Simulation summary

## wurtzite ZnO (space group P63mc)
r2SCANh results
remark: the highest polar mode's
zone-center TO phonon frequency: 406 cm-1
measured: zone-centre TO phonon 413 cm⁻¹ (reflectance)